Computed values

Cu (space group Fm-3m), Mn-H pair (Mn on Cu's site and interstitial H), 108-site supercell, 1.80 Å apart, sharing 3 host neighbours, H beside 3 Cu | r²SCAN | relaxation volume change ΔV<sub>rel</sub> on pairing 1.0 Å^3 | maximum host-atom displacement 0.13 Å | net Bader charge of manganese 0.76 e | minimum Mn-Cu distance 2.53 Å | Mn off-site displacement 0.04 Å | net Bader charge of hydrogen -0.33 e